interstitial O in the subsurface of Al-terminated Al3Ta(110) (1.4 × 10¹⁴ O atoms/cm², most stable position in the 2.15–5 Å depth range) was studied in rev-vdW-DF2, where its ν_min(O) (lowest of 3 modes, fixed host) equals 227 1/cm, its ν_mid(O) (middle of 3 modes, fixed host) equals 262 1/cm and its highest of the three vibrational frequencies of O (host atoms fixed) equals 470 1/cm.
Hafnium replacing aluminum adjacent to germanium replacing aluminum in AlN (q = +1, S = 1/2, approximately C1 symmetry) was studied in PBEsol on HSE06 geometries (remark: this charge is never the stable one), where its integrated spin density summed over all Al sites equals 0.17 electrons, its integrated spin density summed over all Ge sites equals 0.21 electrons, its integrated spin density summed over all Hf sites equals 0.17 electrons and its integrated spin density summed over all N sites equals 0.45 electrons.
Within r2SCAN+rVV10, the etch step H2O2(g) → H2O (near the surface, with no covalent bond to it) + O (on a further Si and a further Si), with the surface's Si-Si parted (the first reaction of H2O2 near the Si-Si dimer bond of (*Si)2(*SiH)SiH; biaxially strained by -2%) on H/Si(100)-(2×1) with H-Si-Si-H dimers (cell area 1.14 nm²) (remark: this method missed its lab check on barriers; another bond may react more easily) is found to have a ΔE‡ relative to the adsorbed reactants of 0.76 eV, an E(TS) − E(separated reactants) of 0.50 eV, a backward activation energy E_a,b of 5.88 eV and an overall energy barrier (largest rise from any state to a later one) of 0.76 eV.
Within r2SCAN+rVV10, a Ta atom (in C8H24N4Ta; bonded to 4 N, and to 3 O of the surface) of the adsorbed product of the step Ta(NMe2)5 → Ta(NMe2)4* + NMe2* on clean anatase TiO2(101) surface (coverage = 0.86/nm2) (remark: the product may have lower forms) is found to have a Ta-N bond length (min) of 2.02 Å, a largest bonded Ta–N distance of 2.32 Å, a d_min(Ta_ads–O_surf) of 1.96 Å, a d_max(Ta–O) to the surface of 2.46 Å and a height relative to the topmost heavy atom of the surface before adsorption of 1.2 Å.
The band of the Ni-C stretch of C bonded to Ni and O (one mode per cell) at the reacting site after the step Ni(CO)4 → Ni(CO)3* + CO* on bare Ru(0001) (1.0 nm² cell) was studied in rev-vdW-DF2 (remark: such values missed their lab check in r2SCAN+rVV10; the product may have lower forms), where its harmonic frequency equals 484 1/cm.
an adlayer of CH on Ir(100) (1.19 nm² cell) was studied in rev-vdW-DF2 (remark: the surface itself rearranges; a forced packing, past saturation), where its E_f per adsorbate at 14.3 nm⁻² (average, referenced to CH4(g) and H2(g)) equals 1.31 eV.
Within r²SCAN, the recoil ejection of HfCl2 from the surface of HfO2(-111) (monoclinic), bare then modified, O ⟶ 2 Cl at 5.3 nm⁻² (whole-group outward normal kick of HfCl2 (shared ligands counted), surface bonds 4 Hf-O + 2 Cl-Hf, Hf depth 5.73 Å below the highest atom, 1.31 nm² cell at 0 K) is found to have an average Hf-O bond length to the surface before the kick of 2.06 Å, an average Cl-Hf bond length to the surface before the kick of 2.47 Å, a mean d_Hf-Cl within the group before the kick of 2.61 Å, a Σq_Bader of the group before the kick of 1.30 e, a Bader effective charge of the struck hafnium atom before momentum transfer of 2.54 e and a mean Bader charge ⟨q_Hf⟩ of its bonding partners before the recoil of 2.54 e.
Within r2SCAN on r2SCAN+rVV10 geometries, an In atom (bonded to 3 Br, and to O of the surface) of intact adsorbed InBr3 on α-cristobalite SiO2(101) with 4.9 single silanols per nm² (coverage 0.61 per nm²) is found to have a ground-state Bader charge of In of 1.51 e, a final-state Bader charge of In, including the core-hole charge of 1.82 e and an increase in the adsorbate's Bader electron population with the core hole (an overestimate of the charge transfer) of 0.10.
Within RPBE//rev-vdW-DF2, the reaction CHCCHCCHO* → CHCCHCCH* + O* on Rh(100) is found to have a reaction barrier measured from the adsorbed reactant of 1.12 eV.
A fluorine interstitial defect in diamond (C) (q = -1, no scattering by free electrons or holes) was studied in PBEsol (partly with r2SCAN force constants) + T-matrix and Boltzmann transport (remark: the same calculation in r2SCAN missed its lab check on dopants that give free carriers; may not be converged in the phonon mesh; from a small supercell, whose images affect the defect strongly; rough, as an atom is too loosely held to be harmonic), where its number density of defects degrading the 300 K lattice thermal conductivity by 10% equals 3e+18 cm⁻³ and its number density of defects degrading the 300 K lattice thermal conductivity by 50% equals 4.5e+19 cm⁻³.
a single P adatom on the Mg(0001) surface was studied in r2SCAN+rVV10 (remark: not checked against measurements), where its adsorption energy relative to the free atom (negative = bound) equals -3.831 eV.
Silicon replacing phosphorus in InP (charge 0, spin 1/2, about Cs symmetry, nucleus: In with 4 P at 2.56 to 2.57 Å, 6.47 Å from the atom with the most spin, mean of 2 alike) was studied in r2SCAN on HSE06 geometries (remark: sensitive to the k-mesh), where its Voronoi spin population of the atom equals 0.007 electrons.